| crystal | theory | remark | result |
|---|---|---|---|
| P21/c TaON(100) on I4/mmm Ba2ZrS4(001) | r2SCAN+rVV10 | - | work of separation 1.06 J/m²; shortest distance across 2.56 Å; interface dipole 1.41 eV |
| In₂Si₂O₇(110) covered by TiSi(001) | r2SCAN+rVV10 with HSE06 band edges | this method failed a lab check: a barrier's change between two metals on one substrate | electron barrier 0.54 eV; hole barrier 4.23 eV |
| SrGe in contact with O-terminated diamond(001) | r2SCAN with HSE06 band edges | this method failed its lab check | electron barrier 3.62 eV; hole barrier 1.68 eV |
| Si₀.₇₅Ge₀.₁₂₅Sn₀.₁₂₅/Ge₁₋ₓSnₓ (x = 0.03125) heterojunction on a (001) Ge substrate | HSE06 + SOC | - | electron barrier from the first layer into the second 0.350 eV; hole barrier from the first layer into the second -0.420 eV; theoretical first layer's gap 0.684 eV; theoretical second layer's gap 0.614 eV |
| YRh₂(100) covered by FeAl₃Si₂(001) | r2SCAN+rVV10 | - | work of separation 4.46 J/m²; shortest distance across 2.32 Å; contact potential 0.86 eV |
| Li(110) bonded to Zr-ended aluminium diboride-structured ZrB₂(0001) | r2SCAN+rVV10 | - | work of separation 1.96 J/m²; work of adhesion (at most twice the metal's surface energy) 1.10 J/m²; contact angle 0 degrees; spacing 2.77 Å |
| SrZn₂As₂(10-11) covered by LaS(100) | r2SCAN+rVV10 | - | shortest distance across 2.59 Å; interface dipole -0.93 eV |
| crystalline Ru3Tc on amorphous ZrO2 with 7 O/nm² between them | r2SCAN with HSE06 band edges | a learned potential made the glass; doubtful | hole barrier 2.786 eV |
| Mo on CdSe(10-10) | r2SCAN | - | interface energy 1.16 J/m² |
| SiₓHf₁₋ₓO₂ (x = 0.6)/ML WS₂ | r2SCAN with hybrid band edges | a learned potential made the glass; this method failed its lab check | electron barrier 1.982 eV; hole barrier 3.908 eV |
| Bi₄Ge₃O₁₂(100) covered by WO₃(001) | r2SCAN+rVV10 with HSE06 band edges | - | valence offset (film less substrate) -1.35 eV |
| Na₂PtO₂(001) covered by Nb₃Te₄(10-10) | r2SCAN+rVV10 | - | shortest distance across 2.09 Å; interface dipole 2.01 eV |